According to r2SCAN+rVV10, a (110) slab of full-Heusler Co2MnSb (slab thickness = 6.3 Å) has a work function of 4.44 eV.
At the PBEsol level, a slab cut parallel to the (110) plane of iron platinum (~8 Å thick, outermost Fe replaced by Ni) shows a density of states within about 0.2 eV of the Fermi level of 0.832 states/eV per atom, a spin polarisation near the Fermi level of -25.56 % and a largest spin moment on one atom of 3.088 μB.